r2SCANh run on Y3Si5ON9 (Pbcm) finished: total magnetic moment per atom = 0.00 μB/atom
DFT (r2SCAN) run on rhombohedral Ru3Ca4SbO14 (R-3m, rhombohedral) finished: shear modulus of elasticity = 97 GPa, elastic modulus (E) = 243 GPa
DFT (r2SCAN) run on tetragonal SnInMn2Ti4 (P-4m2, tetragonal) finished: crystallographic density Dx = 6.42 g/cm^3, energy above the convex hull of competing phases = 24 meV per atom, cohesive energy = 4.11 eV per atom, density of states at the Fermi level = 0.56 per eV per atom
a test of r2SCAN+U's magnetic order (no splitting calculated) run on tetragonal Nb3Cr2O10 (P4_2/mnm, tetragonal) finished: average altermagnetic spin splitting (HSE06) = 0.000 eV
DFT (r2SCAN) run on tetragonal Zr4C3 (I4_1/acd, tetragonal) finished: total magnetic moment per atom = 0.00 μB/atom
DFT (r2SCAN) run on Pt9Si (Cmcm) finished: formation energy from the elements = -0.13 eV per atom
DFT (r2SCAN) run on orthorhombic Sr3O6S (Cmc2_1, orthorhombic) finished: volume = 17.0 Å3/atom
r2SCAN+U run on orthorhombic CoAgCaF6 (Pmmm, orthorhombic) finished: calculated band-gap energy = 1.46 eV
r2SCAN+rVV10 run on hexagonal Rh2MnO5H (P-6m2, hexagonal) finished: formation energy from the elements = -1.27 eV per atom
DFT (r2SCAN) run on cubic AlRuMnZr3O (F-43m, cubic), (111) face finished: E_surf = 1.84 J/m^2
DFT (r2SCAN) run on trigonal Al9Mn3Y2Ca4 (P-3m1, trigonal) finished: volume = 20.9 Å3/atom
DFT (r2SCAN) run on rhombohedral MnNiN2 (R-3m, rhombohedral) (remark: the magnetic order is undecided) finished: total magnetic moment per atom = 0.27 μB/atom
DFT (r2SCAN) run on monoclinic WAlAuO6 (C2/m, monoclinic) finished: crystallographic density Dx = 7.52 g/cm^3, energy above the convex hull of competing phases = 11 meV per atom, cohesive energy = 5.53 eV per atom
DFT (r2SCAN) run on NbV5C3 (C2/m), (111) surface finished: E_surf = 2.80 J/m^2
DFT (r2SCAN) run on monoclinic CaTl2O2 (Cm, monoclinic), non-spin-polarized finished: formation energy from the elements = -1.55 eV per atom
PBEsol+DMFT at 600 K, paramagnetic run on monoclinic Cu3O4 (P2_1/c, monoclinic), double counting: following, bands: pbesol, kelvin: 600 finished: DMFT spectral gap in the paramagnetic state = 0.0 eV, DMFT quasiparticle mass enhancement m*/mb = 1.55, DMFT electronic specific heat coefficient per formula unit = 12.9 mJ/(mol K²), maximum persistent local magnetic moment along one axis in the paramagnetic state (DMFT) = 0.21 μB, highest DMFT-calculated instantaneous local moment along the quantization axis = 0.86 μB
DFT (r2SCAN) run on orthorhombic Nb8C (Pmn2_1, orthorhombic) finished: total magnetic moment per atom = 0.00 μB/atom
r2SCAN+rVV10 run on CuHg3AlO5 (P21/c) finished: volume = 13.1 Å3/atom
r2SCAN+rVV10 run on triclinic Cu5Te2F (P1, triclinic) finished: crystallographic density Dx = 7.19 g/cm^3, energy above the convex hull of competing phases = 43 meV per atom, cohesive energy = 3.67 eV per atom, density of states at the Fermi level = 0.23 per eV per atom
DFT (r2SCAN) run on Ba2AgO3 (Immm) finished: calculated band-gap energy = 0.20 eV
DFT (r2SCAN) run on SrMg4O5 (P21/m) finished: volume = 11.3 Å3/atom
r2SCAN+rVV10 run on rhombohedral Cr4K4Te7Se (R3m, rhombohedral) (remark: the magnetic order is undecided) finished: total magnetic moment per atom = 0.75 μB/atom
DFT (r2SCAN) run on trigonal Sr2RbAsI2 (P3, trigonal) finished: calculated band-gap energy = 0.48 eV
DFT (r2SCAN) run on tetragonal SnAgCoGe2 (P-42_1m, tetragonal) finished: calculated band-gap energy = 0.00 eV